First-principles data

compound	system	functional	remark	mean height above the valence-band top of the Ru d level resonant with the conduction band [eV]	offset from the valence band maximum to the low-energy edge of the ruthenium d resonance in the conduction band [eV]	high-energy edge of the ruthenium d level in the conduction band, measured from the top of the valence band [eV]	electron filling of the ruthenium d level resonant with the conduction band [%]	percentage ruthenium character of the resonant Ru d level in the conduction band [%]
2H-WSe2 (space group P63/mmc) with Ru replacing 4.17% of the W atoms (6.7×10²⁰ cm⁻³)	bulk, neutral dopants in a periodic supercell, pristine r2SCAN+rVV10 lattice constants, C2v site symmetry, SOC neglected	LAK on r²SCAN+rVV10 geometries	not checked against measurements; another form is close in energy, and other methods may prefer it	1.42	1.14	1.58	0.0	32